Sr2FeMnO6 (space group Fm-3m); PBEsol; volume per atom 11 Å3/atom
ordered Ge0.5Si0.5O2 (space group Cc), +2% biaxial strain in the (100) plane; r2SCAN; volume per atom 15 Å3/atom
ScBiAl2O6 (space group P4/mmm); MACE-MPA-0 (machine-learned potential) (remark: without LO-TO splitting); highest Γ-point phonon frequency 848 1/cm
ScZnGe (space group P-62m); LDA; average DOS within approximately ±0.2 eV of the Fermi level 0.790 states/eV per atom
RuNbO4 (space group Cmmm), +1.6% uniaxial strain along [100], other dimensions held; HSEsol; computed band-gap energy 0.0 eV
CuGeAl2S5 (space group P3m1); rev-vdW-DF2; volume per atom 18 Å3/atom
ScInGa2O6 (space group R3), R3 order with 75% unlike pairs; PBEsol; volume per atom 11 Å3/atom
MnCoNi6 (space group P4/mmm); LDA; average DOS within approximately ±0.2 eV of the Fermi level 1.313 states/eV per atom; electron spin polarization in an energy window around EF -57.34 %; highest spin moment of any atom 3.120 Bohr magnetons